Simulation summary

At the r2SCAN level, an O atom (bonded to 1 In, 1 Ga and 1 Zn; 2.95 Å from the defect) at an O vacancy holding one H (charge +1; as H on metal; the missing O was bonded to 2 In and 2 Ga; nearest metals Ga at 1.8 Å, Ga at 2.1 Å, In at 2.5 Å, In at 2.6 Å and In at 3.6 Å) in amorphous In-Ga-Zn-O (In:Ga:Zn = 3:2:1) (remark: such values missed their lab check; a learned potential made the glass) shows a quadrupole coupling C_Q of ¹⁷O of 4.62 MHz and a field-gradient asymmetry η of 0.78.

At the HSE06 on r²SCAN geometries level, an O atom (bonded to 1 Ga and 2 Zn; 2.85 Å from the defect) at interstitial H (charge -1; as H on metal; nearest metals Zn at 1.6 Å, Zn at 1.7 Å, Zn at 2.8 Å, Zn at 3.1 Å and Zn at 3.2 Å) in amorphous oxide of Ga and Zn in the atomic ratio 1:5 (remark: such values missed their lab check; a learned potential made the glass; usually not the lowest form at this charge; includes a lasting rearrangement of the glass) shows a quadrupole coupling C_Q of ¹⁷O of 3.73 MHz.